We ran r2SCAN on Hf4ZnInN2 (P-6m2, No. 187) and found that its phonon-induced electrical resistivity parallel to the basal plane at 300 K is 43.15 μΩ·cm, its phonon-limited resistivity along the c axis at 300 K is 66.64 μΩ·cm, its λep is 0.454 and its 300 K electron mean free path is 5.475 nm. When In3S (R-3m, No. 166) (on the lattice of In3Se) is calculated with PBEsol, the phonon-induced electrical resistivity parallel to the basal plane at 300 K is 37.94 μΩ·cm, the phonon-limited resistivity along the c axis at 300 K is 36.21 μΩ·cm, the λep is 1.015 and the 300 K electron mean free path is 4.351 nm. We ran PBEsol on Lu2CS (P63/mmc, No. 194) (on the lattice of Sc2CS) and found that its phonon-induced electrical resistivity parallel to the basal plane at 300 K is 22.32 μΩ·cm, its phonon-limited resistivity along the c axis at 300 K is 41.74 μΩ·cm, its λep is 0.149 and its 300 K electron mean free path is 18.89 nm. When PtPdNi2Si2 (P4mm, No. 99) (-1.6% uniaxial strain along [001]) is calculated with PBEsol, the phonon-induced electrical resistivity parallel to the basal plane at 300 K is 9.916 μΩ·cm, the phonon-limited resistivity along the c axis at 300 K is 12.22 μΩ·cm, the λep is 0.120 and the 300 K electron mean free path is 25.93 nm. When LaZn2Al2 (I4/mmm, No. 139) is calculated with r2SCAN, the phonon-induced electrical resistivity parallel to the basal plane at 300 K is 11.57 μΩ·cm, the phonon-limited resistivity along the c axis at 300 K is 22.75 μΩ·cm, the λep is 0.280 and the 300 K electron mean free path is 13.29 nm. We ran PBEsol on Ti2SbP (P63/mmc) and found that its phonon-induced electrical resistivity parallel to the basal plane at 300 K is 31.06 μΩ·cm, its phonon-limited resistivity along the c axis at 300 K is 23.90 μΩ·cm, its λep is 0.123 and its 300 K electron mean free path is 13.16 nm. When TiAgZnCd (P4mm, No. 99) (on the lattice of TiAgZnIn) is calculated with PBEsol, the phonon-induced electrical resistivity parallel to the basal plane at 300 K is 17.58 μΩ·cm, the phonon-limited resistivity along the c axis at 300 K is 23.84 μΩ·cm, the λep is 0.344 and the 300 K electron mean free path is 5.949 nm. We ran PBEsol on TiPtNiZn (I-4m2, No. 119) (remark: doubtful) and found that its phonon-induced electrical resistivity parallel to the basal plane at 300 K is 47.84 μΩ·cm, its phonon-limited resistivity along the c axis at 300 K is 59.88 μΩ·cm, its λep is 0.113 and its 300 K electron mean free path is 13.40 nm. When PdTeSe (P3m1, No. 156) is calculated with PBEsol, the phonon-induced electrical resistivity parallel to the basal plane at 300 K is 18.27 μΩ·cm, the phonon-limited resistivity along the c axis at 300 K is 23.79 μΩ·cm, the λep is 0.488 and the 300 K electron mean free path is 7.199 nm. When YScCd (I4mm, No. 107) is calculated with PBEsol (remark: doubtful), the phonon-induced electrical resistivity parallel to the basal plane at 300 K is 107.3 μΩ·cm, the phonon-limited resistivity along the c axis at 300 K is 260.4 μΩ·cm, the λep is 1.091 and the 300 K electron mean free path is 1.234 nm. We ran r2SCAN on LaPtCu4 (P-6m2) (on the lattice of SrPtCu4) and found that its phonon-induced electrical resistivity parallel to the basal plane at 300 K is 31.23 μΩ·cm, its phonon-limited resistivity along the c axis at 300 K is 14.11 μΩ·cm, its λep is 0.334 and its 300 K electron mean free path is 6.804 nm. We ran PBEsol on hexagonal Ta2N (P-31m, No. 162) and found that its phonon-induced electrical resistivity parallel to the basal plane at 300 K is 35.47 μΩ·cm, its phonon-limited resistivity along the c axis at 300 K is 17.87 μΩ·cm, its λep is 0.374 and its 300 K electron mean free path is 6.427 nm. Experiment gives Ta2N (hexagonal, P63/mmc) a resistivity of 263 μΩ cm. Experiment gives Ta2N (phase not stated) a resistivity of 263 μΩ cm (293 K). When ordered Mg0.5Zn0.5Pd (P4/mmm, No. 123) is calculated with r2SCAN, the phonon-induced electrical resistivity parallel to the basal plane at 300 K is 4.949 μΩ·cm, the phonon-limited resistivity along the c axis at 300 K is 3.096 μΩ·cm, the λep is 0.167 and the 300 K electron mean free path is 31.57 nm. When Li2BaMg2Si2 (R-3m) is calculated with PBEsol (remark: doubtful), the phonon-induced electrical resistivity parallel to the basal plane at 300 K is 68.24 μΩ·cm, the phonon-limited resistivity along the c axis at 300 K is 73.39 μΩ·cm, the λep is 0.147 and the 300 K electron mean free path is 12.29 nm. When bcc Mo (-1.5% uniaxial strain along [001]) is calculated with r2SCAN, the phonon-induced electrical resistivity parallel to the basal plane at 300 K is 5.313 μΩ·cm, the phonon-limited resistivity along the c axis at 300 K is 5.225 μΩ·cm, the λep is 0.420 and the 300 K electron mean free path is 13.34 nm. Experimentally, Mo (bcc, Im-3m) has an electron–phonon coupling constant of 0.41 (by McMillan's formula, Coulomb pseudopotential taken as 0.13). Experimentally, unstrained Mo (Im-3m) has a resistivity of 5.17 μΩ cm (273 K). Experimentally, unstrained Mo (bcc, Im-3m) has a resistivity of 5.4 μΩ cm (293 K). We ran r2SCAN on Co2HfSi2 (I4/mmm) and found that its phonon-induced electrical resistivity parallel to the basal plane at 300 K is 18.09 μΩ·cm, its phonon-limited resistivity along the c axis at 300 K is 7.463 μΩ·cm, its λep is 0.221 and its 300 K electron mean free path is 11.19 nm. When AgZr2Sn (I4/mmm) is calculated with r2SCAN, the phonon-induced electrical resistivity parallel to the basal plane at 300 K is 29.18 μΩ·cm, the phonon-limited resistivity along the c axis at 300 K is 99.81 μΩ·cm, the λep is 0.508 and the 300 K electron mean free path is 3.601 nm. When NbNiGe (I4/mmm) is calculated with r2SCAN, the phonon-induced electrical resistivity parallel to the basal plane at 300 K is 52.38 μΩ·cm, the phonon-limited resistivity along the c axis at 300 K is 26.64 μΩ·cm, the λep is 0.278 and the 300 K electron mean free path is 4.271 nm. When BaSrPt (I4mm) (on the lattice of BaSrCu) is calculated with PBEsol, the phonon-induced electrical resistivity parallel to the basal plane at 300 K is 67.97 μΩ·cm, the phonon-limited resistivity along the c axis at 300 K is 50.47 μΩ·cm, the λep is 0.375 and the 300 K electron mean free path is 7.538 nm. When AuPt3 (I4/mmm, No. 139) is calculated with r2SCAN, the phonon-induced electrical resistivity parallel to the basal plane at 300 K is 13.71 μΩ·cm, the phonon-limited resistivity along the c axis at 300 K is 18.68 μΩ·cm, the λep is 0.558 and the 300 K electron mean free path is 7.029 nm. When SrPd2Ge2 (I4/mmm) is calculated with r2SCAN, the phonon-induced electrical resistivity parallel to the basal plane at 300 K is 35.48 μΩ·cm, the phonon-limited resistivity along the c axis at 300 K is 25.59 μΩ·cm, the λep is 0.770 and the 300 K electron mean free path is 4.098 nm. When TiNbZn2 (P4/mmm) is calculated with r2SCAN, the phonon-induced electrical resistivity parallel to the basal plane at 300 K is 15.90 μΩ·cm, the phonon-limited resistivity along the c axis at 300 K is 28.26 μΩ·cm, the λep is 0.387 and the 300 K electron mean free path is 6.871 nm. When ordered Ba0.5Sr0.5Cu (P4/mmm, No. 123) (on the lattice of BaSrZn2) is calculated with r2SCAN, the phonon-induced electrical resistivity parallel to the basal plane at 300 K is 56.00 μΩ·cm, the phonon-limited resistivity along the c axis at 300 K is 55.55 μΩ·cm, the λep is 0.836 and the 300 K electron mean free path is 2.876 nm. When Ag2LaZn3 (P6/mmm, No. 191) is calculated with r2SCAN, the phonon-induced electrical resistivity parallel to the basal plane at 300 K is 26.83 μΩ·cm, the phonon-limited resistivity along the c axis at 300 K is 21.84 μΩ·cm, the λep is 0.592 and the 300 K electron mean free path is 5.960 nm. We ran r2SCAN on YHf2N3 (P-3m1, No. 164) and found that its phonon-induced electrical resistivity parallel to the basal plane at 300 K is 15.51 μΩ·cm, its phonon-limited resistivity along the c axis at 300 K is 14.88 μΩ·cm, its λep is 0.593 and its 300 K electron mean free path is 7.076 nm. We ran r2SCAN on Nb6TaZn (I4/mmm, No. 139) (remark: doubtful) and found that its phonon-induced electrical resistivity parallel to the basal plane at 300 K is 64.76 μΩ·cm, its phonon-limited resistivity along the c axis at 300 K is 121.0 μΩ·cm, its λep is 1.468 and its 300 K electron mean free path is 1.285 nm. When Mg2ZrAu4Ge (P4/mmm, No. 123) is calculated with r2SCAN, the phonon-induced electrical resistivity parallel to the basal plane at 300 K is 33.93 μΩ·cm, the phonon-limited resistivity along the c axis at 300 K is 77.60 μΩ·cm, the λep is 0.835 and the 300 K electron mean free path is 3.641 nm. We ran r2SCAN on HfZn3Ga3 (R-3m, No. 166) and found that its phonon-induced electrical resistivity parallel to the basal plane at 300 K is 18.98 μΩ·cm, its phonon-limited resistivity along the c axis at 300 K is 27.29 μΩ·cm, its λep is 0.416 and its 300 K electron mean free path is 9.262 nm. When YLaNi4Ga2 (P-6m2) is calculated with r2SCAN, the phonon-induced electrical resistivity parallel to the basal plane at 300 K is 17.76 μΩ·cm, the phonon-limited resistivity along the c axis at 300 K is 39.19 μΩ·cm, the λep is 0.412 and the 300 K electron mean free path is 5.478 nm. We ran r2SCAN on MgNi2In (P63/mmc, No. 194) and found that its phonon-induced electrical resistivity parallel to the basal plane at 300 K is 12.33 μΩ·cm, its phonon-limited resistivity along the c axis at 300 K is 10.68 μΩ·cm, its λep is 0.347 and its 300 K electron mean free path is 8.995 nm. When HfAuZn (P-6m2) is calculated with r2SCAN, the phonon-induced electrical resistivity parallel to the basal plane at 300 K is 54.03 μΩ·cm, the phonon-limited resistivity along the c axis at 300 K is 25.20 μΩ·cm, the λep is 0.987 and the 300 K electron mean free path is 3.251 nm. We ran r2SCAN on Nb2WMo4 (R3m) and found that its phonon-induced electrical resistivity parallel to the basal plane at 300 K is 5.752 μΩ·cm, its phonon-limited resistivity along the c axis at 300 K is 6.307 μΩ·cm, its λep is 0.263 and its 300 K electron mean free path is 16.03 nm.